the second transition state in the aqueous cleavage of the Si-Br bond of Si(SiH3)3-Br (a cluster model of silicon after a halogen's etch) by acid hydrolysis with H3O⁺ (6 further explicit waters, etchant at 1 mol/L, associative path; at this point: Si-Br breaks and H transfer) was studied in B3LYP-D4/C-PCM, where its internuclear distance of the scissile Si–Br bond to the leaving group equals 2.953 Å and its imag. freq. (abs. value) equals 524 cm-1.

the TS for ligand exchange between MoBr4 and SiH3N(CH3)2 in the gas phase giving Mo(N(CH3)2)Br3 + SiH3Br (along the triplet reaction path) was studied in ωB97X-D3(BJ), where its r_Si–Br (forming bond) equals 2.31 Å and its Mayer bond order of the incipient Si···Br bond equals 0.86.